Simulation summary

With rSCAN, we obtain for RuNi (space group R-3m) an atomic volume of 12 A^3/atom.